RuO₂ (ruthenium(IV) oxide) (P4₂/mnm, No. 136), S trapped at a vacancy of Ru, S adjacent to 3 O by DFT-r2SCAN (remark: run without spin, though r2SCAN would give the crystal moments) => minimum S-O distance 1.56 Å, S offset from the closest perfect-lattice Ru position (a vacancy) 0.43 Å